Computed values

crystal & space group & system & theory & result \\
\hline
Pd$_{2}$Au$_{3}$Ag$_{2}$Si$_{3}$ & P2/m & - & GGA-PBEsol & formation energy from the elements -0.13 eV/atom \\
HfSn$_{3}$S$_{2}$Se$_{6}$ & P3m1 & +1.6% biaxial strain in the (0001) plane & PBE+D3(BJ) & V/N 25.0 Å^3/atom \\